{"compound": "ferroelectric LiTaO3", "space_group": "R3c, no. 161", "system": "Ta-site Fe", "method": "r2SCAN with HSE06 band edges", "remark": "such peaks were too low in GaN; this method missed its lab check on levels", "emission maximum assuming radiative electron capture by a center of charge 0 [eV]": 2.11}
{"compound": "amorphous Mo60N15O25", "system": "melt-quenched", "method": "LDA on PBEsol geometries", "remark": "a learned potential made the glass", "total DOS per atom at the Fermi energy [states/(eV atom)]": 0.50}
{"compound": "reaction ScCp2Cl* → Sc(cyclo[CCHCHCHCH])CpCl* + H* on Al/Sc-terminated Al3Sc(111) precovered with 2.5 (Cp) per nm²", "system": "surface cell area 2.03 nm²", "method": "RPBE//rev-vdW-DF2", "remark": "the surface itself rearranges; any barrier to entering the layer is left out", "ETS − E(gas-phase reactant) [eV]": 2.19}
{"compound": "N-site-doped GaN (P63mc, [Bi]/([Bi]+[N]) = 6.25%, N_Bi = 2.7×10²¹ cm⁻³)", "system": "neutral dopants arranged periodically, fixed undoped r2SCAN cell, without spin-orbit interaction", "method": "LAK on r2SCAN geometries", "remark": "not checked against measurements; the doped cell is a semimetal", "v_doped/v_undoped (conduction band velocity, supercell folding corrected, at the filling level for one electron per dopant)": 0.94, "unfolded conduction-band spectral weight at the Fermi level expected for one electron per dopant [%]": 53, "relative Bi weight in conduction-band states at the one-electron-per-dopant filling level [%]": 0.5, "wavefunction weight of the undoped conduction band on the replaced atom, at the nominal Fermi level for one electron per impurity atom [%]": 4.0}